DFT results

According to HSE06 hybrid DFT, the zirconium self-interstitial in monoclinic ZrO2 (charge -1, spin 1/2, about C1 symmetry, nucleus: Zr with 7 O at 2.10 to 2.36 Å and 1 Zr at 2.63 Å, 5.11 Å from the atom with the most spin) (remark: hardly checked against measurements for such a metal; the orbital term is left out, and may be large; the isotropic part lacks core polarization) has a ⁹¹Zr dipolar hyperfine term T (A∥ = a_iso + 2T) of -6.37 MHz.
At the r2SCAN meta-GGA level, an O atom (bonded to 3 Ga at 1.85 to 1.90 Å) (the higher in coupling of 2 such) in amorphous 1:2:1 indium-gallium-zinc oxide (quenched, defect-free, sample ID 4) (remark: such values missed their lab check; a learned potential made the glass) shows a C_Q(¹⁷O) of 6.20 MHz and a η (EFG) of 0.26.
According to HSE06-D3(BJ)//r2SCAN+rVV10, the reaction Ga (second layer) + Si (top layer) → Ga (top layer) + Si (second layer) (direct exchange between the top two layers; the two bonded atoms swap places directly, with no adatom or vacancy to help) on 2×1-reconstructed clean Si(001) surface at −1.5% biaxial in-plane strain (A = 2.29 nm² per surface cell) (remark: not checked against measurements; its electronic state is in doubt) has a ΔE‡ (from an intermediate) of 1.22 eV and a reverse barrier of 1.74 eV.
According to HSE06 on r2SCAN geometries, an In atom (with a share of the trapped electrons; neighbours O at 2.14, 2.27, 2.31 and 2.50 Å; nearest metal In at 2.93 Å; 2.01 Å from the defect) at an O vacancy (charge 0; the missing O was bonded to 2 In and 1 Ga; nearest metals In at 2.0 Å, In at 2.4 Å, Ga at 2.6 Å, Zn at 3.1 Å and In at 3.8 Å) in amorphous 1:1:2 indium-gallium-zinc oxide (remark: such values missed their lab check, which had only other elements; a learned potential made the glass) has a ¹¹⁵In quadrupolar coupling constant C_Q of -333 MHz and a η (EFG) of 0.20.